We ran LDA on Cu2CdSiS4 in I-42m and found that its lowest optical phonon at the zone centre (negative if imaginary) is 61.00 cm⁻¹.